An Au-for-Ni substitution in ZrNi2Si2 (#139) (1 out of 10) was studied in PBEsol, where its energy of substitution equals 1.4 eV.

Cd substituting for Ga in Ga3VO7 (R3m) (1 in 9) was studied in MGGAC, where its total magnetic moment per cell equals 0.979 μ_B and its largest local spin magnetic moment μ_spin equals 0.244 μ_B.

Ti6Sn2O(0001) (#164) (4.7 Å thick film) was studied in r2SCAN, where its mean nearest-neighbour distance equals 2.264 Å, its separation of the film's two opposite outermost atomic planes equals 2.949 Å and its shortest interatomic contact equals 2.059 Å.

Within PBEsol, CsRbNaYCl6 (F-43m) is found to have an effective mass of electrons of 1.38 m₀.

The (10-10) surface of TiNi3Zn2 (P-3m1) (3.5 Å film) was studied in r2SCAN, where its computed band-gap energy equals 0.0 eV.

Within vdW-DF-C09, Bi4SeS3Cl4 (Pm) is found to have an effective mass of electrons of 0.40 m₀.

The (001) surface of RbTiSe2 (C2/c) (11.0 Å film) was studied in LDA, where its total magnetic moment per atom equals 0.2 μB per atom.

Within TASK, HfZrMoIr(1 1 0) (#216) (9.2 Å thick film) is found to have a D(E) averaged from about 0.2 eV below to about 0.2 eV above EF of 0.947 states/eV per atom.

CuSbF6 (R-3) was studied in HSE06, where its largest local spin magnetic moment μ_spin equals 0.000 μ_B.

Within GFN1-xTB (tight binding), a neutral S-on-Mo antisite defect (next to 5 S and 1 Se) in TiMo3S7Se (#6) (supercell of 24 atoms) (remark: doubtful: it relaxed to a cell whose proportions differ from the given one's by over 8%) is found to have a D(E) averaged from about 0.4 eV below to about 0.4 eV above EF of 0.516 states/eV per atom.

Zn substituting for Ga in RuPdGaAl (F-43m) (1 in 8) was studied in HSE06, where its D(E) averaged from about 0.4 eV below to about 0.4 eV above EF equals 0.237 states/eV per atom.

Within PBEsol, a Co-for-Ni substitution (next to 6 Pt and 3 Y) in YPtNi (#157) (1 out of 9) is found to have a lattice constant a of 6.764 Å, a length of lattice vector c of 3.867 Å, a doped-site bond distance d_avg, averaged over the 9 nearest neighbours of 2.590 Å and a volume change per atom of -0.032 %.

Within HSE06, Ba2SrCaO4 (#123) (remark: doubtful: two programs disagree under PBEsol) is found to have an excess enthalpy over a mechanical mixture of Pm-3m Sr3CaO4 and Pm-3m Ba3CaO4 of 29.28 meV/atom.

Within BEEF-vdW, Mg2RhAl3 (#166) is found to have a formation energy of -0.4 eV per atom.

Rb2CuVS4 (#70) was studied in HSE12s, where its computed Eg (direct) equals 2.697 eV.

An In-for-Pd substitution in LaPt4Pd (#187) (1 out of 6) was studied in HSE12s, where its D(E) averaged from about 0.4 eV below to about 0.4 eV above EF equals 0.518 states/eV per atom.

A Lu-for-Sn substitution in kesterite-type Cu2ZnSnSe4 (1 out of 4) was studied in SOGGA, where its computed gap between the highest occupied and lowest unoccupied levels equals 0.000 eV.

Within r2SCAN, the (001) surface of Pt5PdCu6 (P2/m) (19.5 Å film) is found to have a D(E) averaged from about 0.2 eV below to about 0.2 eV above EF of 0.837 states/eV per atom.

MnCr2TeO8 (#65) was studied in r2SCAN (remark: not the ground state; doubtful: the average over energy may be far from the value at the Fermi level itself, and can even change the other way), where its spin polarisation in the vicinity of the Fermi level equals 90.13 %.

The (110) surface of Zr2AsN (P4/mmm) (10.1 Å film) was studied in PBEsol, where its computed band-gap energy equals 0.0 eV.

Within r2SCAN, LaAgSb2(1 0 0) (#129) (8.8 Å thick film) is found to have a surface energy σ of 0.9 J m⁻².

Ru7Co (P-6m2) was studied in HSE06 (remark: doubtful: it includes the strain energy of another functional's geometry), where its formation energy equals 0.1 eV per atom.

Within HSE06, the (100) surface of In2Ga2S5Se (C2) (4.6 Å film) is found to have a mean nearest-neighbour distance of 2.411 Å, a separation of the film's two opposite outermost atomic planes of 3.153 Å and a shortest interatomic contact of 2.310 Å.

Within BEEF-vdW, Co4Pt4Ni5Rh (Pm) is found to have a D(E) averaged from about 0.4 eV below to about 0.4 eV above EF of 1.262 states/eV per atom, a spin polarisation in the vicinity of the Fermi level of -55.12 % and a largest local spin magnetic moment μ_spin of 1.816 μ_B.

Within r²SCAN+D3(BJ), Hg4Se3S (Pm) is found to have a harmonic average of the effective mass of holes over crystal directions of 0.729 m₀.

Within r²SCAN+D3(BJ), a nanosheet of CaPS3 (#12) (2-layer) is found to have a cleaving energy of 0.2 J m⁻².

Y6C2PS3 (#12) was studied in HSE12, where its D(E) averaged from about 0.4 eV below to about 0.4 eV above EF equals 0.141 states/eV per atom.

A neutral missing O atom (next to 1 Nb and 1 Sc) in Ba3ScNb2O9 (#164) (30-atom supercell, elemental reference states) was studied in PBEsol, where its E_form equals 6.4 eV.

Sr2Sb(1 0 0) (#139) (7.4 Å thick film) was studied in WC (remark: doubtful: it includes the strain energy of another functional's geometry), where its surface energy σ equals 0.7 J m⁻².

Within HSE06, a neutral Ir-on-Zn antisite in Mg2Ir5ZnB2 (P4/mbm) (40-atom cell, from the pure elements) (remark: doubtful: it includes the strain energy of another functional's geometry) is found to have an E_form of 1.5 eV.

Within PBEsol, Ga substituting for Co (next to 7 Co, 6 Ge and 1 Ni) in Co5Ni2Ge4 (P3m1) (1 in 15) is found to have an energy of substitution of 0.3 eV.

Within r²SCAN+rVV10, CoCu3Al6(11-20) (#156) (4.1 Å thick film) is found to have a computed band-gap energy of 0.0 eV.